DFT results

Task: estimate the r²SCAN result for an In atom (neighbours O at 2.13, 2.17, 2.17, 2.21 and 2.35 Å; nearest metal Zn at 3.06 Å; 2.86 Å from the defect) at interstitial H (charge +1; as a hydroxyl; nearest metals In at 2.6 Å, In at 2.6 Å, In at 2.7 Å, Ga at 2.8 Å and Ga at 2.8 Å) in low-density a-InGaZnO$_{4}$ model with ρ = 5.53 g·cm⁻³ (remark: such values missed their lab check, which had only other elements; a learned potential made the glass; includes a lasting rearrangement of the glass).
Answer: ¹¹⁵In quadrupolar coupling constant C_Q 274 MHz and electric-field-gradient (EFG) asymmetry η 0.49

Task: estimate the r2SCAN with semicore states result for an In atom (bonded to 5 O at 2.07 to 2.19 Å) in a-In$_{2}$O$_{3}$ (defect-free, quenched sample 2) (remark: such values missed their lab check, which had only other elements; a learned potential made the glass).
Answer: ¹¹⁵In quadrupolar coupling constant C_Q 196 MHz

Task: estimate the LAK on r2SCAN geometries result for an In atom (bonded to 5 O at 2.06 to 2.34 Å) in amorphous In-Ga oxide (In:Ga = 1:2) (defect-free, quenched sample 1) (remark: such values missed their lab check, which had only other elements; a learned potential made the glass).
Answer: ¹¹⁵In quadrupolar coupling constant C_Q -169 MHz

Task: estimate the HSE06 on r2SCAN geometries result for an In atom (bonded to 6 O; to 5 O without the defect; 2.50 Å from the defect) at interstitial H (charge -1; as a hydroxyl; nearest metals Zn at 2.3 Å, In at 2.5 Å, Zn at 2.5 Å, In at 2.6 Å and Ga at 2.7 Å) in amorphous In-Ga-Zn oxide (In:Ga:Zn = 2:1:2) (remark: such values missed their lab check, which had only other elements; a learned potential made the glass; it may ionize in a larger cell; metals trap two of the electrons, and in HSE06 such forms are almost never as stable as charge +1; includes a lasting rearrangement of the glass; the sign means little, as η is near 1).
Answer: ¹¹⁵In quadrupolar coupling constant C_Q 162 MHz

Q: What does r2SCAN with semicore states give for an In atom (bonded to 6 O at 2.15 to 2.31 Å) in amorphous In-Ga-Zn oxide (In:Ga:Zn = 4:1:1) (defect-free, quenched sample 1) (remark: such values missed their lab check, which had only other elements; a learned potential made the glass)?
A: The ¹¹⁵In quadrupolar coupling constant C_Q is -182 MHz.

Task: estimate the r²SCAN result for an In atom (bonded to 5 O; 3.16 Å from the defect) at an O vacancy (charge +2; the missing O was bonded to 4 In; nearest metals In at 2.1 Å, In at 2.3 Å, In at 2.7 Å, In at 2.9 Å and In at 3.2 Å) in amorphous In-Ga-Zn oxide (In:Ga:Zn = 10:1:1) (remark: such values missed their lab check, which had only other elements; a learned potential made the glass).
Answer: ¹¹⁵In quadrupolar coupling constant C_Q 174 MHz and electric-field-gradient (EFG) asymmetry η 0.10

Task: estimate the r²SCAN result for an In atom (bonded to 6 O at 2.11 to 2.50 Å) in a-In-Ga-O (cation ratio In:Ga = 3:1) (defect-free, quenched sample 3) (remark: such values missed their lab check, which had only other elements; a learned potential made the glass).
Answer: ¹¹⁵In quadrupolar coupling constant C_Q 225 MHz and electric-field-gradient (EFG) asymmetry η 0.42

Task: estimate the r²SCAN result for an In atom (bonded to 5 O; 3.06 Å from the defect) at an O vacancy (charge 0; the missing O was bonded to 3 In and 1 Zn; nearest metals In at 1.8 Å, Zn at 1.8 Å, In at 2.5 Å, In at 3.1 Å and Zn at 3.6 Å) in amorphous indium gallium zinc oxide with an atomic ratio of In:Ga:Zn = 4:2:3 (remark: such values missed their lab check, which had only other elements; a learned potential made the glass; the sign means little, as η is near 1).
Answer: ¹¹⁵In quadrupolar coupling constant C_Q 241 MHz and electric-field-gradient (EFG) asymmetry η 0.91

Q: What does LAK on r2SCAN geometries give for an In atom (bonded to 6 O; 2.91 Å from the defect) at interstitial H (charge +1; as a hydroxyl; nearest metals In at 2.7 Å, Ga at 2.9 Å, In at 2.9 Å, Ga at 3.2 Å and Ga at 3.3 Å) in amorphous indium gallium zinc oxide with an atomic ratio of In:Ga:Zn = 1:2:1 (remark: such values missed their lab check, which had only other elements; a learned potential made the glass; includes a lasting rearrangement of the glass)?
A: The ¹¹⁵In quadrupolar coupling constant C_Q is -151 MHz.

Q: What does r²SCAN give for an In atom (bonded to 6 O; 2.71 Å from the defect) at an O vacancy holding one H (charge +1; as H on metal; the missing O was bonded to 2 In and 2 Zn; nearest metals Zn at 2.2 Å, In at 2.2 Å, Zn at 2.6 Å, Zn at 2.6 Å and In at 2.7 Å) in amorphous In-Ga-Zn oxide (In:Ga:Zn = 5:1:6) (remark: such values missed their lab check, which had only other elements; a learned potential made the glass; the sign means little, as η is near 1)?
A: The ¹¹⁵In quadrupolar coupling constant C_Q is 278 MHz and the electric-field-gradient (EFG) asymmetry η is 0.93.

Task: estimate the LAK on r2SCAN geometries result for an In atom (bonded to 6 O at 2.07 to 2.33 Å) in amorphous In-Ga-Zn oxide (In:Ga:Zn = 1:4:1) (defect-free, quenched sample 1) (remark: such values missed their lab check, which had only other elements; a learned potential made the glass).
Answer: ¹¹⁵In quadrupolar coupling constant C_Q 212 MHz

Task: estimate the HSE06 on r2SCAN geometries result for an In atom (bonded to 6 O; 3.83 Å from the defect) at interstitial H (charge +1; as a hydroxyl; nearest metals Ga at 2.4 Å, In at 2.5 Å, Ga at 2.5 Å, Zn at 2.6 Å and Ga at 2.9 Å) in amorphous In-Ga-Zn oxide (In:Ga:Zn = 2:2:1) (remark: such values missed their lab check, which had only other elements; a learned potential made the glass).
Answer: ¹¹⁵In quadrupolar coupling constant C_Q 245 MHz

Task: estimate the HSE06 on r2SCAN geometries result for an In atom (bonded to 5 O; 2.14 Å from the defect) at an O vacancy (charge +2; the missing O was bonded to 3 In; nearest metals In at 1.9 Å, In at 2.1 Å, In at 2.6 Å, Zn at 2.9 Å and Zn at 3.3 Å) in a-In-Zn-O (cation ratio In:Zn = 1:1) (remark: such values missed their lab check, which had only other elements; a learned potential made the glass).
Answer: ¹¹⁵In quadrupolar coupling constant C_Q -174 MHz

Q: What does HSE06 on r2SCAN geometries give for an In atom (bonded to 6 O; 3.96 Å from the defect) at an O vacancy holding one H (charge +1; as H on metal; the missing O was bonded to 2 In and 1 Ga; nearest metals Ga at 1.9 Å, In at 2.0 Å, In at 2.1 Å, Ga at 3.4 Å and In at 3.6 Å) in a-In-Ga-O (cation ratio In:Ga = 2:1) (remark: such values missed their lab check, which had only other elements; a learned potential made the glass)?
A: The ¹¹⁵In quadrupolar coupling constant C_Q is -249 MHz.

Task: estimate the LAK on r2SCAN geometries result for an In atom (bonded to 5 O at 2.09 to 2.28 Å) in amorphous indium gallium zinc oxide with an atomic ratio of In:Ga:Zn = 3:1:2 (defect-free, quenched sample 6) (remark: such values missed their lab check, which had only other elements; a learned potential made the glass).
Answer: ¹¹⁵In quadrupolar coupling constant C_Q 356 MHz

Q: What does LAK on r2SCAN geometries give for an In atom (with a share of the trapped electrons; neighbours O at 2.11, 2.22, 2.23 and 2.42 Å; nearest metal Zn at 2.56 Å; 2.94 Å from the defect) at an O vacancy holding one H (charge -1; as H on metal; the missing O was bonded to 2 In and 2 Zn; nearest metals Zn at 1.5 Å, Zn at 2.1 Å, In at 2.5 Å, In at 2.5 Å and In at 2.9 Å) in amorphous indium gallium zinc oxide with an atomic ratio of In:Ga:Zn = 2:1:1 (remark: such values missed their lab check, which had only other elements; a learned potential made the glass; it may ionize in a larger cell; metals trap two of the electrons, and in HSE06 such forms are almost never as stable as charge +1; includes a lasting rearrangement of the glass)?
A: The ¹¹⁵In quadrupolar coupling constant C_Q is 377 MHz and the electric-field-gradient (EFG) asymmetry η is 0.60.

Q: What does r²SCAN give for an In atom (bonded to 6 O; 2.73 Å from the defect) at interstitial H (charge -1; as a hydroxyl; nearest metals Zn at 2.4 Å, In at 2.6 Å, In at 2.7 Å, In at 2.7 Å and In at 2.8 Å) in amorphous indium gallium zinc oxide with an atomic ratio of In:Ga:Zn = 5:1:3 (remark: such values missed their lab check, which had only other elements; a learned potential made the glass; it may ionize in a larger cell; metals trap two of the electrons, and in HSE06 such forms are almost never as stable as charge +1; the sign means little, as η is near 1)?
A: The ¹¹⁵In quadrupolar coupling constant C_Q is -176 MHz and the electric-field-gradient (EFG) asymmetry η is 0.91.

Task: estimate the r²SCAN result for an In atom (bonded to 5 O and 1 H; to 6 O without the defect; 2.16 Å from the defect) at an O vacancy holding one H (charge -1; as H on metal; the missing O was bonded to 4 In; nearest metals In at 1.9 Å, In at 2.2 Å, In at 2.3 Å, In at 2.7 Å and Zn at 2.9 Å) in a-In-Zn-O (cation ratio In:Zn = 1:2) (remark: such values missed their lab check, which had only other elements; a learned potential made the glass; it may ionize in a larger cell; metals trap two of the electrons, and in HSE06 such forms are almost never as stable as charge +1).
Answer: ¹¹⁵In quadrupolar coupling constant C_Q 217 MHz and electric-field-gradient (EFG) asymmetry η 0.60

Q: What does r²SCAN give for an In atom (bonded to 6 O at 2.08 to 2.35 Å) in amorphous indium gallium zinc oxide with an atomic ratio of In:Ga:Zn = 3:1:1 (defect-free, quenched sample 4) (remark: such values missed their lab check, which had only other elements; a learned potential made the glass; the sign means little, as η is near 1)?
A: The ¹¹⁵In quadrupolar coupling constant C_Q is 186 MHz and the electric-field-gradient (EFG) asymmetry η is 0.96.

Task: estimate the HSE06 on r2SCAN geometries result for an In atom (bonded to 5 O; 3.62 Å from the defect) at an O vacancy holding one H (charge +1; as H on metal; the missing O was bonded to 3 In; nearest metals In at 2.0 Å, In at 2.1 Å, In at 2.8 Å, In at 3.3 Å and In at 3.7 Å) in amorphous In-Zn oxide (In:Zn = 2:1) (remark: such values missed their lab check, which had only other elements; a learned potential made the glass).
Answer: ¹¹⁵In quadrupolar coupling constant C_Q 263 MHz

Task: estimate the LAK on r2SCAN geometries result for an In atom (bonded to 5 O; to 6 O without the defect; 3.89 Å from the defect) at an O vacancy (charge 0; the missing O was bonded to 4 In; nearest metals In at 1.7 Å, In at 2.1 Å, In at 2.5 Å, In at 2.6 Å and Ga at 3.8 Å) in a-In-Ga-O (cation ratio In:Ga = 1:1) (remark: such values missed their lab check, which had only other elements; a learned potential made the glass; includes a lasting rearrangement of the glass).
Answer: ¹¹⁵In quadrupolar coupling constant C_Q 349 MHz